First-principles data

When Sr2CuO3 (Immm) (+1% uniaxial strain along [001]) is calculated with HSE06, the lowest optical-branch frequency at the BZ center (negative for an imaginary mode) is 115.1 1/cm. We ran PBEsol on Au2 In1 Si3 (P4̄m2, #115) and found that its lowest optical-branch frequency at the BZ center (negative for an imaginary mode) is 13.45 1/cm. When LaInSe2 (P21/m) is calculated with r²SCAN, the lowest optical-branch frequency at the BZ center (negative for an imaginary mode) is 47.38 1/cm, the ⟨ε_∞⟩ is 11.09 and the static refractive index n(0) averaged over directions is 3.330. We ran MACE-MPA-0 (machine-learned potential) on Co1 Ni1 Zr2 (P2₁/m, #11) and found that its lowest optical-branch frequency at the BZ center (negative for an imaginary mode) is 71.74 1/cm. When Ag1 Cs1 K2 O2 (I4/mmm, #139) is calculated with PET-OMat-S (machine-learned potential), the lowest optical-branch frequency at the BZ center (negative for an imaginary mode) is 45.29 1/cm. When BaRhCoSb2 (I-4m2) is calculated with PBEsol, the lowest optical-branch frequency at the BZ center (negative for an imaginary mode) is 51.69 1/cm. We ran PET-OMat-S (machine-learned potential) on Zr3FeZn2 (P4/mmm) and found that its lowest optical-branch frequency at the BZ center (negative for an imaginary mode) is 64.89 1/cm. When Ag2 Au1 Ti1 (I4/mmm, #139) is calculated with MACE-MPA-0 (machine-learned potential), the lowest optical-branch frequency at the BZ center (negative for an imaginary mode) is 103.5 1/cm. We ran PBEsol on Cd1 Hg2 S3 (Imm2, #44) and found that its lowest optical-branch frequency at the BZ center (negative for an imaginary mode) is 26.79 1/cm. We ran PBEsol on chalcopyrite ZnSiSb₂ (+0.5% biaxial strain in the (100) plane) and found that its lowest optical-branch frequency at the BZ center (negative for an imaginary mode) is 53.20 1/cm. When Cd1 Cr1 F6 Ga1 (P312, #149) is calculated with HSE06, the lowest optical-branch frequency at the BZ center (negative for an imaginary mode) is 53.77 1/cm. When Ge2 S1 Se3 (P1̄, #2) (on the lattice of Hf2SSe3) is calculated with rVV10, the lowest optical-branch frequency at the BZ center (negative for an imaginary mode) is 50.23 1/cm. When Cd1 Hg2 Te3 (P3m1, #156) is calculated with PBEsol, the lowest optical-branch frequency at the BZ center (negative for an imaginary mode) is 20.03 1/cm, the directionally averaged lattice thermal conductivity κ_L at 300 K is 1.863 W/(m·K), the κ_L perpendicular to c at 300 K is 1.896 W/(m·K), the lattice thermal conductivity κ_L along c at 300 K is 1.798 W/(m·K) and the directionally averaged lattice thermal conductivity at 300 K without isotope scattering is 1.872 W/(m·K). We ran PBEsol on Al1 Ti2 W1 (P4/mmm, #123) and found that its lowest optical-branch frequency at the BZ center (negative for an imaginary mode) is 188.6 1/cm, its phonon-limited in-plane resistivity ρ_ab at 300 K is 20.02 μΩ cm, its phonon-limited resistivity along the c axis at 300 K is 35.65 μΩ cm, its e-ph coupling constant is 0.381 and its mean free path l_e of conduction electrons at 300 K is 5.666 nm. When C2 Hf1 W2 (Immm, #71) is calculated with r²SCAN, the lowest optical-branch frequency at the BZ center (negative for an imaginary mode) is 122.0 1/cm. We ran PBEsol on Ac1 Cs1 Se1 Te1 (R3m, #160) (-1.6% uniaxial strain along [0001]) and found that its lowest optical-branch frequency at the BZ center (negative for an imaginary mode) is 50.42 1/cm.